low-cristobalite SiO₂(101) (single-silanol coverage: 4.9 nm⁻²), band of the Si-O stretch of OH bonded to Hf and Si (one mode per cell) at the reacting site before the step O-HfBr3* + H2S → O-HfBr2(SH)* + HBr (earlier: HfBr4 binds at O-H and loses Br as HBr), 1.6 nm² supercell by r2SCAN+rVV10 (remark: not checked against measurements; less sure, as it couples to atoms that were held) -> per-cell infrared absorption intensity for light polarized normal to the surface 52 km/mol